Task: estimate the r2SCAN+rVV10 result for a nanosheet of InGaSe2 in Cm (4-layer slab).
Answer: calculated band gap 1.37 eV

Q: What does DFT-HSE06 give for a nanosheet of Sn2SSe?
A: The calculated band gap is 1.51 eV.